Computed values

According to DFT (PBEsol), TiV₂NbO₈ (titanium vanadium niobium oxide) (space group Pm, monoclinic) has an E_form of -2.6 eV per atom.
According to DFT (PBE), TaNbN2 (space group Imm2) has an E_form of -1.1 eV per atom.
According to DFT (PBEsol), RbScTiO₄ (rubidium scandium titanium oxide) (space group I4mm, tetragonal) has an E_form of -2.7 eV per atom.
According to DFT (PBE), PdCoGeSi (space group Pmn2₁, orthorhombic) (remark: doubtful: it includes the strain energy of another functional's geometry) has an E_form of -0.3 eV per atom.
At the DFT-LDA level, CdZn₂O₃ (cadmium zinc oxide) (space group P3m1, trigonal) shows an E_form of -1.5 eV per atom.
According to DFT (PBE), Co6ZrSiGe5 (space group P-6m2) (remark: doubtful: it includes the strain energy of another functional's geometry) has an E_form of -0.4 eV per atom.
At the MACE-MPA-0 (machine-learned potential) level, a sheet of SnMg₂Se₆Te shows an E_form of -0.5 eV per atom.
At the DFT-LDA level, KTlCl₂ (potassium thallium chloride) (space group P3̄m1, trigonal) shows an E_form of -1.5 eV per atom.
At the PBE+D3 level, CsPbCl3 (space group Pnma) shows an E_form of -1.7 eV per atom.
At the r2SCAN meta-GGA level, HfVSi₂ (hafnium vanadium silicide) (space group Pmmm, orthorhombic) shows an E_form of -0.3 eV per atom.
According to DFT-LDA, Ag₂TaNbO₆ (silver tantalum niobium oxide) (space group Amm2, orthorhombic) has an E_form of -2.1 eV per atom.
At the DFT (PBE) level, NiCoSi₂P₂ (space group R3m, rhombohedral) shows an E_form of -0.3 eV per atom.